First-principles data

An O atom (of a hydroxyl; neighbours Zn at 1.96 Å (which has 5 O), Zn at 2.11 Å (5 O), In at 2.26 Å (5 O); H at 0.974 Å; 0.97 Å from the defect) at interstitial H (charge +1; as a hydroxyl; nearest metals Zn at 2.3 Å, Zn at 2.4 Å, In at 2.5 Å, Ga at 2.7 Å and Ga at 3.4 Å) in low-density amorphous InGaZnO4 (5.53 g/cm³) (1 eV broadening, energies calibrated against the measured ZnO peak) was studied in LAK with a full core hole on r2SCAN geometries (remark: not checked against measurements; a learned potential made the glass), where its absolute height of the 1st of 2 peaks in the oxygen K-edge absorption spectrum equals 1.79 Mb and its σ_peak (O K-edge, 2nd of 2 peaks) equals 0.82 Mb. the first-order saddle point on the gas-phase ligand-exchange pathway from RhCl3 + BBr3 to RhBrCl2 + BBr2Cl (reaction step 2 of 2 on the singlet potential energy surface) was studied in ωB97X-D3(BJ), where its magnitude of the imaginary vibrational frequency equals 17 1/cm, its d(Rh–Br) of the additional bond between the reactants equals 2.51 Å, its Rh-Br MBO (additional reactant–reactant bond) equals 0.61 and its Hirshfeld charge of the first reactant fragment equals -0.09 e. The defect pair of titanium and off-center fluorine, each replacing one molybdenum atom, in Mo in #229 (108-atom host supercell) was studied in PBEsol on rescaled r2SCAN geometries (remark: the same calculation in r2SCAN missed its lab check on indium's pairs in Cu and Ag; may include binding to the vacancy beside F), where its binding energy Eb in the most energetically favorable arrangement identified (positive values indicate attraction) equals 0.374 eV. An ordered monolayer of the alcohol C8H18O (R-OH → RO* + ½ H2, R = octyl) on pristine (111) facet of Rh (molecules packed at 4.6 per nm², 2 to a cell) was studied in optB88-vdW on rev-vdW-DF2 geometries (remark: this kind of calculation missed its lab check; such changes were mostly too negative; noisy by about 0.05 eV), where its overlayer-induced change in work function ΔW equals -1.52 eV. SiC in P63mc (6H polytype, in tension along [2-1-10], other stresses relaxed) was studied in r2SCAN meta-GGA, where its lowest vibrational frequency of a small supercell strained 22.5% in tension (rigid translations removed, imaginary shown as negative) equals 2.12 THz. Within HSE06-D3(BJ)//r2SCAN+rVV10, the reaction O-H* + Si2Cl6 → O-Si(SiCl3)Cl2* + HCl (first ligand exchange; SiCl3 = trichlorosilyl) on OH-terminated amorphous HfO2 (6.7 OH nm⁻²) (cell area 1.19 nm²) (remark: one patch of a glass that a learned potential made; other bonds change too; the saddle covers only part of the step) is found to have a calculated band gap Eg of the thin slab with surface states at the transition-state geometry of 5.36 eV. A Si dangling bond (backed by three Si, a centre of the Pb family) near the interface of SiO2 on Si0.75Ge0.25(110) strained to Si (0.7 Å into the Si0.75Ge0.25 from interface 2, total charge 0, reaction: Si-H + H2O → Si-OH + H2) was studied in r2SCAN+rVV10 (remark: one path at one site in one model; the bonds that change differ from those named; the products have a lower arrangement; not checked against measurements), where its product-state energy referenced to the isolated neutral passivated defect and gaseous H2O equals 0.55 eV. Within LAK on r2SCAN geometries, an O atom (bonded to 3 Ga; 2.71 Å from the defect) at an O vacancy (charge 0; the missing O was bonded to 2 In and 2 Ga; nearest metals In at 1.8 Å, Ga at 2.1 Å, Ga at 2.1 Å, In at 2.6 Å and Ga at 3.3 Å) in amorphous In-Ga oxide (In:Ga = 1:2) (remark: such values missed their lab check; a learned potential made the glass) is found to have a nuclear quadrupole coupling constant C_Q of ¹⁷O of 6.15 MHz. The reaction H(surface) + HCl(g) → Cl(surface) + H2(g) on diamond(100)-(2×1), with one H on each dimer atom, after replacing 1.0 H per nm² by Cl (1.01 nm² supercell) was studied in r2SCAN+rVV10 (remark: this method missed its lab check on metals), where its integral reaction energy at this coverage, averaged from zero coverage equals 0.57 eV. the dissociation of adsorbed SiI2OCH3 into adsorbed CH3O and SiI2 on Si-terminated ZrSi2(021) (lattice parameters c < a < b) was studied in RPBE//rev-vdW-DF2 (remark: a lower path, on which other bonds change too, may exist), where its forward barrier Ea,fwd, referenced to the adsorbed reactant equals 1.03 eV. Within DFT (PBEsol), wurtzite GaN alloyed with Zn and Sn at 4.17% and 4.17% of the cation sites, respectively (zero stress, one Ga44Zn2Sn2N48 SQS supercell, coherent switching path through the planar layered-hexagonal structure) (remark: the same calculation in r2SCAN+rVV10 missed its lab check; real films switch at far lower fields) is found to have an intrinsic coercive field from max. dE/dP along the path, forward switching of 36.7 MV/cm and a theoretical intrinsic coercivity from the steepest slope of the polarization-reversal path, backward of 36.6 MV/cm. Within ωB97M-V/SMD//B3LYP-D4 with no outer waters, the aqueous conversion of [Hf(C4H3O6)(H2O)5]⁺ (dodecahedral, singlet, ligand bound by 1 alcohol O and 2 carboxyl O, protonated at alcohol O) to [Hf(C4H4O6)(OH)(H2O)4]⁺ (pentagonal bipyramidal, singlet, ligand bound by 1 alcohol O and 1 carboxyl O, protonated at alcohol O and carboxyl O) (balanced by liquid water; ligand, in any protonation state: L-tartrate) (remark: not checked against measurements) is found to have a standard Gibbs energy difference (products − reactants) at 25 °C of 6.1 kJ/mol. Within HSE06 on r2SCAN geometries, an O atom (bonded to 3 In and 1 Zn; 3.11 Å from the defect) at an O vacancy with one H 3.5 Å away (charge -1; as H on metal; the missing O was bonded to 3 In and 1 Zn; the metals nearest to the vacant site are In at 1.9 Å, In at 2.2 Å, In at 2.2 Å, In at 2.4 Å and Zn at 2.9 Å) in amorphous In-Ga-Zn oxide (In:Ga:Zn = 4:2:3) (remark: such values missed their lab check; a learned potential made the glass; it may ionize in a larger cell; metals trap two of the electrons, and in HSE06 such forms are almost never as stable as charge +1) is found to have a nuclear quadrupole coupling constant C_Q of ¹⁷O of 2.34 MHz. An Al atom (in AlCl; bonded to Cl, and to 3 N of the surface) of reacted AlCl3 (split into AlCl (on N) and 2 × Cl (on Si)) on bare β-Si3N4(10-10) (coverage 0.76 per nm²) was studied in HSE06 ΔSCF on r2SCAN+rVV10 geometries (remark: its lab check passed, but had no case like this; its calibration, in a metal, may not carry over; other products may be lower), where its EB(Al 2p3/2) (adsorbate-free surface E_vac = 0, calibrated to one experimental line) equals 80.23 eV. the elementary step MoO2Br2* + SiH3* → MoO2Br* + SiH3Br* on Si-terminated Mo5Si3(110) was studied in RPBE//rev-vdW-DF2 (remark: this method puts whole depositions too far uphill), where its ΔE of reaction with adsorbates at infinite separation equals 0.05 eV. The reaction AlCl3 → AlCl2* + Cl* (dissociative adsorption) on clean tungsten (110) surface (1.13 nm² supercell) was studied in rev-vdW-DF2//r2SCAN+rVV10 (remark: r2SCAN+rVV10 missed its lab check on barriers), where its activation barrier from the adsorbed state equals 0.01 eV, its apparent barrier referenced to separated reactants equals -2.41 eV and its reverse reaction barrier equals 0.21 eV.